DFT results

MgNiO2 (C2/m) | PET-OMat-S (machine-learned potential) | isotropic shear modulus μ (Hill approximation): 98.28 GPa | Hill Young's modulus EH: 245.5 GPa
MgCdTe2 (P4/mmm) | GGA-PBEsol | D(E) averaged from about 0.2 eV below to about 0.2 eV above EF: 0.248 states/eV per atom | average band velocity magnitude at EF: 4.124 10⁵ m/s
MoSSe, 2D form, isotropic in-plane strain of +3% | GFN1-xTB (tight binding) (remark: without LO-TO splitting) | highest-frequency Γ mode without LO–TO splitting: 362 cm^-1
anatase titania (I4_1/amd), (001) plane strained biaxially by +1.5% | optB88-vdW | energy relative to the unstrained structure: 4.375 meV atom⁻¹ | average of the two in-plane principal stresses (tension taken as positive): 4.287 GPa
GaB3N2As2 (Pmm2) | GFN1-xTB (tight binding) (remark: doubtful: it relaxed to a cell whose proportions differ from the given one's by over 8%) | volume: 14.1 Å³/atom
Ta3WC2 (P-3m1), ordered P-3m1 structure with 12% unlike-atom pairs | GGA-PBEsol | volume: 13.3 Å³/atom
Ti2Nb3MoN6 (Cm) | GGA-PBE | formation energy per atom: -1.13 eV per atom
Mn2Fe4CdGe (R-3m) | MACE-MPA-0 (machine-learned potential) | second-order elastic constant C44: 37.76 GPa | Poisson's ratio from the Hill-averaged bulk and shear moduli: 0.368 | polycrystalline longitudinal sound velocity: 4.733 km s⁻¹ | isotropic aggregate VS: 2.162 km s⁻¹ | Debye temperature ΘD from the average sound velocity: 309.8 K
WTaS2Te2, 2D form | GGA-PBE | calculated Eg: 0.00 eV
ZnSiN2 (zinc silicon nitride) (R3m), (0001) plane strained biaxially by -0.8% | PET-MAD-S 1.6 (machine-learned potential) | energy relative to the unstrained structure: 1.733 meV atom⁻¹ | average of the two in-plane principal stresses (tension taken as positive): -3.364 GPa
Mg2Ge2N3Cl3 (R3) | GGA-PBEsol | volume: 15.1 Å³/atom
WTa (Cmmm) | r²SCAN | D(E) averaged from about 0.2 eV below to about 0.2 eV above EF: 0.718 states/eV per atom | average band velocity magnitude at EF: 6.609 10⁵ m/s | isotropic shear modulus μ (Hill approximation): 73.01 GPa | Hill Young's modulus EH: 200.4 GPa | Poisson's ratio from the Hill-averaged bulk and shear moduli: 0.373 | polycrystalline longitudinal sound velocity: 4.455 km s⁻¹
NiCuSnBi (P3m1) | PET-OMat-S (machine-learned potential) | lowest q = 0 optical phonon frequency ν_opt (minus sign if imaginary): 99.97 cm^-1
WNiAl3 (I4mm) | GGA-PBE | volume: 14.2 Å³/atom
YNi2B2C (yttrium nickel borocarbide) (I4/mmm) | GGA-PBE | D(E) averaged from about 0.2 eV below to about 0.2 eV above EF: 0.503 states/eV per atom
GaSbP2 (P-4m2) | MACE-MPA-0 (machine-learned potential) | formation energy per atom: 0.02 eV per atom